First-principles data

O interstitial defect in amorphous InGaZnO₄, where, in charge state 0, a peroxide bond joins an O lying 1.94 Å from Zn and 2.19 Å from In to an O lying 2.16, 2.20 and 2.30 Å from three In atoms
functional: DD-PBE0
remark: a learned potential made the glass; not checked against measurements, and a related check on crystals missed; a single hole may be bound too weakly; one site in one model
effective two-electron correlation energy (U_eff): -0.56 eV